Computed values

A Si dangling bond (backed by three Si, a centre of the Pb family) near the interface of SiO2/Si(001) (model 4) (1.3 Å deep in Si, measured from interface 1) was studied in DFT-HSE06 (remark: one site in one model; this method failed its lab check), where its vertical trap level ET − EV(Si) for charge 0 → -1 equals 1.31 eV, its E_relax after vertical transition (0 → -1) equals 0.32 eV, its vertical trap level ET − EV(Si) for charge -1 → 0 equals 0.52 eV, its E_relax after vertical transition (-1 → 0) equals 0.47 eV and its configuration-coordinate difference ΔQ between the 0 and -1 charge states equals 3.0 amu^½ Å.

gaseous CHFClI (name: chlorofluoroiodomethane) was studied in PBE0-D3(BJ)//ωB97X-D3(BJ) (remark: not checked against measurements), where its adiabatic electron affinity (optimised anion fragmented but still loosely held together) equals 1.40 eV.

Within DFT-r2SCAN, an In atom (bonded to 5 O; 3.42 Å from the defect) at interstitial H (charge +1; as a hydroxyl; nearest metals Zn at 2.4 Å, Zn at 2.5 Å, In at 2.6 Å, In at 2.8 Å and Ga at 3.3 Å) in amorphous InGaZnO4 (cooled at 3 K/ps) (remark: not checked against measurements; a learned potential made the glass; without the cell's charged background, about 0.2 eV higher per unit of positive charge; with the core hole its sign may differ) is found to have a ΔEB(In 1s, initial state) with respect to the pristine-film In average of 0.51 eV and a change in the atom's initial-state In 1s binding energy on introducing the defect of 0.01 eV.

the gas-phase ion-pair formation e⁻ + AlMe2(SiMe3) → AlMe(SiMe3)⁺ + CH3⁻ + e⁻ was studied in CCSD(T)//ωB97X-D3(BJ) (remark: not checked against measurements), where its thermochemical reaction threshold ΔE(0 K) equals 9.08 eV.